The (100) surface of Ti4GeSi3 (space group P21/m) was studied in r2SCAN, where its surface energy σ equals 1.80 J/m^2.
A (2 0 -5)-oriented surface of monoclinic (SF6)(F2) (space group C2/m) was studied in r2SCAN+rVV10, where its surface energy σ equals 0.09 J/m^2.
Within r2SCAN, the (1 1 3) tetragonal Fe2Co3Pd6Sn surface (space group P4/mmm) is found to have a surface energy σ of 1.84 J/m^2.
the (1 1 2) tetragonal BaWS4 surface (space group I41/acd) was studied in r2SCAN+rVV10, where its surface energy σ equals 0.30 J/m^2.
Within r2SCAN, the (011) surface of Zr12O23 (space group P1) is found to have a surface energy σ of 1.28 J/m^2.
the (1 1 2) tetragonal HfZrFe2Ru2Si2 surface (space group P-4m2) (no spin) was studied in r2SCAN, where its surface energy σ equals 2.35 J/m^2.
The (310) surface of Li3Ni2Zn8 (space group I-43m) (no spin) was studied in r2SCAN, where its surface energy σ equals 1.16 J/m^2.
Within r2SCAN+rVV10, a (0 1 0)-oriented surface of triclinic (C3AsN3F8)3(C3AsN3IF7) (space group P1) is found to have a surface energy σ of 0.11 J/m^2.
Within r2SCAN+rVV10, the (10-10) trigonal Ga4Al2SbAs5 surface (space group P3m1) is found to have a surface energy σ of 0.72 J/m^2.
the (1 0 1) monoclinic Ba2AuI3 surface (space group P21/m) was studied in r2SCAN, where its surface energy σ equals 0.22 J/m^2.
the (1 0 -1) monoclinic PbCdBr4 surface (space group P2/c) was studied in r2SCAN+rVV10, where its surface energy σ equals 0.25 J/m^2.
Within r2SCAN+rVV10, the (0 0 1) tetragonal Ba3SrAg8Si4S16 surface (space group P-42m) is found to have a surface energy σ of 0.53 J/m^2.
Within r2SCAN+rVV10, the (013) surface of Mg2In12Sn10PTe23 (space group Imm2) is found to have a surface energy σ of 0.40 J/m^2.
Within r2SCAN+rVV10, the (1 1 2) tetragonal CsKAl6O4N4 surface (space group I-42d) (remark: may be polar) is found to have a surface energy σ of 1.70 J/m^2.
The (110) surface of YbCoGe2 (space group Cmcm) (no spin) was studied in r2SCAN, where its surface energy σ equals 1.19 J/m^2.
the (1 0 0) monoclinic AuGa15As15I surface (space group Cm) was studied in r2SCAN (remark: may be polar), where its surface energy σ equals 0.58 J/m^2.
the (0 1 -1) triclinic GdBi15O16(SO3)8 surface (space group P1) was studied in r2SCAN, where its surface energy σ equals 0.44 J/m^2.
A (0 1 2)-oriented surface of kukharenkoite-(La) (Ba2La(CO3)3F) was studied in r2SCAN, where its surface energy σ equals 0.52 J/m^2.
Within r2SCAN, the (2 1 0) orthorhombic HfFeAs surface (space group Pnma) is found to have a surface energy σ of 1.29 J/m^2.
the (11-20) hexagonal MnAuS2 surface (space group P-6m2) was studied in r2SCAN, where its surface energy σ equals 0.31 J/m^2.
the (1 1 0) tetragonal Nb2V2N5 surface (space group I41/a) was studied in r2SCAN, where its surface energy σ equals 1.35 J/m^2.
Within r2SCAN, the (0 1 5) orthorhombic Ta3W surface (space group Immm) is found to have a surface energy σ of 3.05 J/m^2.
the (1 1 1) triclinic La4Sc4PS10Cl surface (space group P1) was studied in r2SCAN, where its surface energy σ equals 0.76 J/m^2.
the (1 0 3) tetragonal La4Ru surface (space group I41/amd) was studied in r2SCAN, where its surface energy σ equals 0.76 J/m^2.
Within r2SCAN, the (1 0 2) monoclinic Sr9Ge2S8 surface (space group P2) is found to have a surface energy σ of 0.37 J/m^2.
Within r2SCAN, the (1 0 5) orthorhombic Sc3Ag2Zn2 surface (space group Immm) is found to have a surface energy σ of 1.22 J/m^2.
the (02-21) trigonal LaAlN2 surface (space group P3121) was studied in r2SCAN (remark: may be polar), where its surface energy σ equals 1.78 J/m^2.
Within r2SCAN, the (2 1 1) tetragonal Al2SiSe surface (space group I-42d) is found to have a surface energy σ of 0.85 J/m^2.
Within r2SCAN+rVV10, the (1 3 -3) monoclinic CuMgGaSe3 surface (space group Cc) is found to have a surface energy σ of 0.57 J/m^2.
Within r2SCAN, the (010) surface of CuInPb2 (space group Ccce) is found to have a surface energy σ of 0.27 J/m^2.
Within r2SCAN, the (1 1 1) orthorhombic Ta2WC3 surface (space group Pnma) is found to have a surface energy σ of 2.95 J/m^2.
the (2 1 1) orthorhombic HfGe surface (space group Pnma) was studied in r2SCAN, where its surface energy σ equals 1.47 J/m^2.